## AgAu$_{2}$TeSe$_{3}$Br (space group Cm)
SCAN results
remark: doubtful: it includes the strain energy of another functional's geometry
E$_{mix}$ (ref. Ag$_{3}$TeSe$_{3}$Br and Au$_{3}$TeSe$_{3}$Br, both R3m): -9.201 meV/atom